First-principles data

Within PET-OMat-S (machine-learned potential), cubic Co3Fe in Pm-3m, #221 is found to have a longitudinal speed of sound in a polycrystal of 5.705 km/s, a transverse speed of sound in a polycrystal of 2.952 km/s and an elastic Debye temperature of 441.6 K.
Within PET-OMat-S (machine-learned potential), cubic KMnH3 in Pm-3m, #221 is found to have a longitudinal speed of sound in a polycrystal of 5.331 km/s, a transverse speed of sound in a polycrystal of 3.452 km/s and an elastic Debye temperature of 493.0 K.
Within DFT-PBEsol, orthorhombic SnSi2C3 in Cmc21, #36 is found to have a longitudinal speed of sound in a polycrystal of 8.856 km/s, a transverse speed of sound in a polycrystal of 5.434 km/s and an elastic Debye temperature of 781.8 K.
simple cubic elemental bismuth in Pm-3m, #221 was studied in PET-OMat-S (machine-learned potential), where its longitudinal speed of sound in a polycrystal equals 2.639 km/s, its transverse speed of sound in a polycrystal equals 1.355 km/s and its elastic Debye temperature equals 137.7 K. When Bi (R-3m) is measured, the longitudinal speed of sound is 2.18 km/s (bulk (plate) velocity) and the transverse speed of sound is 1.1 km/s (293 K, isotropic solid). When Bi (rhombohedral, R-3m) is measured, the Debye temperature is 119 K.
Within DFT-PBE, orthorhombic BAl3P2As2 in Pmm2, #25 is found to have a longitudinal speed of sound in a polycrystal of 6.891 km/s, a transverse speed of sound in a polycrystal of 3.974 km/s and an elastic Debye temperature of 486.7 K.
B1 lead monosulfide was studied in DFT-PBEsol, where its longitudinal speed of sound in a polycrystal equals 3.672 km/s, its transverse speed of sound in a polycrystal equals 2.068 km/s and its elastic Debye temperature equals 232.5 K. As measured, it has a longitudinal speed of sound of 3450 m/s (300 K, ultrasonic pulse-echo), a transverse speed of sound of 1840 m/s, or 1.84 km/s (cubic, 298 K) and a Debye temperature of 225 K (NaCl type, calorimetric).
Within DFT (LDA), B1 lead monotelluride is found to have a longitudinal speed of sound in a polycrystal of 3.214 km/s, a transverse speed of sound in a polycrystal of 1.861 km/s and an elastic Debye temperature of 193.2 K. In the lab, it shows a longitudinal speed of sound of 2900 m/s (NaCl type), a transverse speed of sound of 1610 m/s (300 K, ultrasonic pulse-echo) and a Debye temperature of 125 K (cubic, single crystal).
Within WC, rock-salt indium mononitride is found to have a longitudinal speed of sound in a polycrystal of 6.090 km/s, a transverse speed of sound in a polycrystal of 3.489 km/s and an elastic Debye temperature of 496.4 K. In the lab, InN (wurtzite, P63mc) shows a Debye temperature of 660 K (calorimetric, calorimetry).